Computed values

Calculations on Ta-site Ti in SrTaF₇ (#11) (in the growth limit that most favours this defect) with r2SCAN with HSE06 band edges yield a formation energy with Fermi level at valence band top (charge +1) of 0.98 eV, a formation energy with Fermi level at valence band top (charge 0) of 1.74 eV, a formation energy with Fermi level at valence band top (charge -1) of 3.89 eV and a formation energy with Fermi level at valence band top (charge -2) of 11.41 eV.